formula  symmetry  case  method  remark  result
4H-SiC  -  Be substitutional on Si neighboring a H interstitial defect, in its lowest form at each charge  hybrid DFT (HSE06)  not checked against measurements  relaxation volume in charge state 0 3.0 Å³; strain derivative of the formation energy in charge state 0 under tensile biaxial strain in the (001) plane 15 meV/%; strain sensitivity of the defect formation energy under [100] uniaxial tensile stress, signed minimum over orientations (q = 0) -32 meV/%; strain derivative of the defect formation energy for uniaxial stress along [100] (tensile strain positive), charge state 0, maximum over defect orientations 25 meV/%
monoclinic HfO2  P21/c, monoclinic  Ca substitutional on Hf neighboring a F substitutional on O, in its lowest form at each charge  DFT (r2SCAN)  not checked against measurements  charge-state -1 relaxation volume, Fermi level pinned to the valence band edge 8.3 Å³; relaxation volume for q = -1, EF at the CBM 7.4 Å³; sensitivity of the defect formation energy to biaxial tensile strain in the (001) plane, charge state -1, electron chemical potential at the VBM -141 meV/%; slope of defect formation energy vs. tensile strain, uniaxial stress along [100], charge -1, Fermi level at the valence band edge -93 meV/%